First-principles data

DFT (r2SCAN) predicts that Mg$_3$BiI$_3$ (space group Pm, #6) has a directionally averaged hole effective mass (harmonic mean) of 0.360 m_e, a G$_{VRH}$ of 6.09 GPa, an isotropic Young's modulus in the Voigt–Reuss–Hill (VRH) scheme of 15.79 GPa, a VRH Poisson's ratio of 0.296 and a polycrystalline longitudinal elastic wave velocity v$_l$ of 2.334 km/s. DFT-PBEsol predicts that Ta$_2$TiNb$_3$ (space group R-3m, #166) has a ΔH$_f$ of 0.12 eV per atom.